With PET-OMat-S (machine-learned potential), we obtain for Nb2RuCu in Fm-3m a frequency of the lowest Γ-point optical mode (negative values denote imaginary frequencies) of 91.43 cm⁻¹.
With DFT (r2SCAN), we obtain for SrCa3Ag6Ga2 in R3m a DOS within ~0.4 eV of E_F of 0.462 states/eV per atom.
Calculations on Si2TeS3 in Cm with AFQMC yield a cohesive energy E_c of 4.054 eV atom⁻¹.
With hybrid DFT (HSE06), we obtain for Pb2SiGeC2 in P3m1 a K_0 of 50 GPa.
Calculations on LiCa2NS in P4/mmm with PET-MAD-S 1.6+D3(BJ) (machine-learned potential) yield a K_0 of 70 GPa.
With DFT-PBEsol, we obtain for TiCuAg in I4mm a cell volume per atom of 15 Å^3/atom.
Calculations on Sr2Au in Pnnm ((010) plane strained biaxially by +2.4%) with DFT (r2SCAN) (remark: without LO-TO splitting) yield a top zone-centre optical mode of 129 cm⁻¹.
Calculations on NaRb2TlI6 in R-3 with DFT (r2SCAN) yield a cell volume per atom of 44 Å^3/atom.
With PET-MAD-S 1.6 (machine-learned potential), we obtain for MgLiCuZn in F-43m a second-order elastic constant C11 of 50.67 GPa, a second-order elastic constant C12 of 52.54 GPa and a second-order elastic constant C44 of 40.35 GPa.
With hybrid DFT (HSE06), we obtain for Y2ScInN4 in P4/mmm (-0.5% biaxial strain in the (001) plane) a cell volume per atom of 13 Å^3/atom.
With GAM, we obtain for LaMgZn2Al2 in P-3m1 (remark: doubtful: it relaxed to a cell whose proportions differ from the given one's by over 8%) a DOS within ~0.2 eV of E_F of 0.531 states/eV per atom.
With PET-OMat-S (machine-learned potential), we obtain for Sc3FeRh2 in P4/mmm a frequency of the lowest Γ-point optical mode (negative values denote imaginary frequencies) of 85.07 cm⁻¹.